Crystal, System, Method, Remark, Result
bilayer of WSSe (S-W-Se from the bottom) on MoSSe (S-Mo-Se from the bottom) in AbA CbC stacking, "site order bottom to top, uppercase = anion, coherently strained layers", rev-vdW-DF2, not checked against measurements, valence band edge E_v relative to the vacuum above the top surface -4.723 eV; conduction band edge E_c relative to the vacuum level on the upper side -3.565 eV
Rh(CH2CHCHCH2)Cp adsorbed on Rh(111), -, rev-vdW-DF2, "this method missed its lab check on binding energies; some starts fell apart, so it may be short-lived", harmonic free energy of adsorption at 10 Pa and 200 °C -1.53 eV; harmonic free energy of adsorption at 10 Pa and 300 °C -1.25 eV; harmonic free energy of adsorption at 10 Pa and 400 °C -0.98 eV